DFT results

trigonal Mg2Pb3SnS6 [P3m1], neutral Mg-site vacancy (site 1 of 2), 36-atom host supercell, chemical potentials taken from the elemental phases
functional: PET-OMAD-S (machine-learned potential)
formation energy: 3.03 eV

tetragonal CuAlCr4S8 [I-4m2], neutral Cr-site vacancy, 28-atom host supercell, chemical potentials taken from the elemental phases
functional: DFT (PBEsol)
remark: doubtful: it includes the strain energy of another functional's geometry
formation energy: 3.02 eV

trigonal Ag5Pb2O6 [P-31m], neutral N interstitial, 26-atom host supercell, chemical potentials taken from the elemental phases
functional: r2SCAN meta-GGA
formation energy: 3.09 eV

trigonal Si4Ge3Sn [P3m1], neutral Ge-on-Si antisite defect (next to 1 Ge and 3 Sn), 32-atom host supercell, chemical potentials taken from the elemental phases
functional: LAK
remark: doubtful: it includes the strain energy of another functional's geometry
formation energy: -0.01 eV

rhombohedral Ti4C3N [R-3m], neutral Ti-site vacancy (next to 3 C and 3 N), 32-atom host supercell, chemical potentials taken from the elemental phases
functional: revPBE
remark: doubtful: it includes the strain energy of another functional's geometry
formation energy: 6.65 eV

WMoSeTe3 [P3m1], neutral Se-on-Te antisite (site 2 of 3), 24-atom cell, from the pure elements
functional: DFT (PBE)
remark: doubtful: it includes the strain energy of another functional's geometry
formation energy: -0.75 eV

monoclinic CdZnAl4O8 [Cm], neutral O-site vacancy (site 2 of 8), 28-atom host supercell, chemical potentials taken from the elemental phases
functional: DFT (PBEsol)
formation energy: 5.84 eV

tetragonal HfTaC2 [P4/mmm], neutral Hf-site vacancy, 32-atom host supercell, chemical potentials taken from the elemental phases
functional: PET-OMAD-S (machine-learned potential)
formation energy: 6.84 eV

double perovskite Sr2AlTaO6 [Fm-3m], neutral Sr-on-Al antisite defect, 40-atom host supercell, chemical potentials taken from the elemental phases
functional: DFT (PBEsol)
formation energy: 7.51 eV

rhombohedral InGaS2 [R3m], neutral Ga-site vacancy, 28-atom host supercell, chemical potentials taken from the elemental phases
functional: MACE-MPA-0+D3(BJ) (machine-learned potential)
formation energy: 2.27 eV

tetragonal RhNiAl2 [P4/mmm], neutral Ni-on-Al antisite defect, 32-atom host supercell, chemical potentials taken from the elemental phases
functional: DFT (PBE)
remark: doubtful: it includes the strain energy of another functional's geometry
formation energy: 1.24 eV

orthorhombic W2Nb2AsP3 [Fmm2], neutral W-on-Nb antisite defect, 24-atom host supercell, chemical potentials taken from the elemental phases
functional: r2SCAN+SOC
remark: doubtful: it includes the strain energy of another functional's geometry
formation energy: 1.55 eV

α-cristobalite SiO2, neutral O-site vacancy, supercell of 24 atoms, under oxygen-rich conditions
functional: DFT (PBE)
formation energy: 5.09 eV

cubic Sr2CuAsO6 [Fm-3m], neutral Cu-site vacancy, 40-atom host supercell, chemical potentials taken from the elemental phases
functional: DFT (PBE)
remark: doubtful: it includes the strain energy of another functional's geometry
formation energy: 2.79 eV

rhombohedral Ga5AlN5P [R3], neutral P-on-N antisite defect (site 3 of 3), 24-atom host supercell, chemical potentials taken from the elemental phases
functional: DFT (PBEsol)
formation energy: 2.36 eV

tetragonal SnGeO2 [P4/nmm], neutral H interstitial, in-plane strain: -0.75% biaxial, plane: (001), cell size: 32 atoms, μi = μi(pure element)
functional: rev-vdW-DF2
formation energy: 1.24 eV